* gaseous Zr(OMe)4(OH2)⁺, doublet, cation of: aquatetramethoxozirconium: ωB97X-D3(BJ) zero-point energy 5.133 eV
* gaseous Ta(CH2Ph)Cl4⁻, doublet, anion of: (benzyl)tetrachlorotantalum: ωB97X-D3(BJ) zero-point energy 3.359 eV